formula	case	method	remark	result
amorphous In-Ga-Zn-O (In:Ga:Zn = 1:4:1)	Zn atom (bonded to 5 O at 1.90 to 2.43 Å), non-defective cell, melt-quench realization 2	LAK on r²SCAN geometries	such values missed their lab check; a learned potential made the glass	⁶⁷Zn quadrupole coupling constant (C_Q) -8.1 MHz
amorphous In-Ga-Zn-O (In:Ga:Zn = 1:3:6)	Zn atom (bonded to 4 O at 1.91 to 1.98 Å), non-defective cell, melt-quench realization 1	HSE06 on r²SCAN geometries	such values missed their lab check; a learned potential made the glass	⁶⁷Zn quadrupole coupling constant (C_Q) -15.5 MHz
amorphous InGaZnO4 quenched at 3 K/ps	Zn atom (bonded to 4 O; 3.88 Å from the defect) at an O vacancy holding one H (charge -1; as H on metal; the missing O was bonded to 1 Ga and 3 Zn; nearest metals Zn at 2.0 Å, Ga at 2.0 Å, In at 2.1 Å, Zn at 2.8 Å and Ga at 2.9 Å)	LAK on r²SCAN geometries	such values missed their lab check; a learned potential made the glass; metals trap two of the electrons, and in HSE06 such forms are almost never as stable as charge +1	⁶⁷Zn quadrupole coupling constant (C_Q) -18.2 MHz
amorphous In-Zn-O with In:Zn = 1:3	Zn atom (bonded to 4 O; to 5 O without the defect; 2.94 Å from the defect) at interstitial H (charge -1; as a hydroxyl; nearest metals In at 2.4 Å, Zn at 2.5 Å, Zn at 2.6 Å, Zn at 2.8 Å and Zn at 2.9 Å)	LAK on r²SCAN geometries	such values missed their lab check; a learned potential made the glass; it may ionize in a larger cell; metals trap two of the electrons, and in HSE06 such forms are almost never as stable as charge +1; includes a lasting rearrangement of the glass	⁶⁷Zn quadrupole coupling constant (C_Q) -19.1 MHz
amorphous In-Ga-Zn-O (In:Ga:Zn = 2:1:2)	Zn atom (bonded to 5 O; 2.79 Å from the defect) at an O vacancy holding one H (charge -1; as H on metal; the missing O was bonded to 2 Ga and 1 Zn; nearest metals Zn at 1.7 Å, Ga at 1.8 Å, Ga at 2.6 Å, Zn at 2.9 Å and In at 3.2 Å)	HSE06 on r²SCAN geometries	such values missed their lab check; a learned potential made the glass; it may ionize in a larger cell; metals trap two of the electrons, and in HSE06 such forms are almost never as stable as charge +1; includes a lasting rearrangement of the glass	⁶⁷Zn quadrupole coupling constant (C_Q) 7.3 MHz
amorphous In-Zn oxide (In:Zn = 2:1)	Zn atom (neighbours O at 1.91, 1.91 and 1.93 Å; H at 1.66 Å; nearest metal In at 2.87 Å; 1.66 Å from the defect) at interstitial H (charge -1; as H on metal; nearest metals Zn at 1.7 Å, In at 2.0 Å, Zn at 2.7 Å, In at 2.8 Å and In at 3.2 Å)	HSE06 on r²SCAN geometries	such values missed their lab check; a learned potential made the glass; usually not the lowest form at this charge	⁶⁷Zn quadrupole coupling constant (C_Q) 16.7 MHz; quadrupolar asymmetry 0.51
amorphous In-Zn-O with In:Zn = 1:5	Zn atom (bonded to 4 O; 2.55 Å from the defect) at interstitial H (charge +1; as a hydroxyl; nearest metals Zn at 2.5 Å, Zn at 2.5 Å, Zn at 2.5 Å, Zn at 2.6 Å and Zn at 2.7 Å)	HSE06 on r²SCAN geometries	such values missed their lab check; a learned potential made the glass	⁶⁷Zn quadrupole coupling constant (C_Q) 28.1 MHz
amorphous Ga-Zn-O with Ga:Zn = 1:5	Zn atom (bonded to 4 O; 3.98 Å from the defect) at an O vacancy (charge 0; the missing O was bonded to 4 Zn; nearest metals Zn at 1.5 Å, Zn at 1.6 Å, Zn at 2.3 Å, Zn at 2.4 Å and Zn at 3.6 Å)	LAK on r²SCAN geometries	such values missed their lab check; a learned potential made the glass	⁶⁷Zn quadrupole coupling constant (C_Q) 29.5 MHz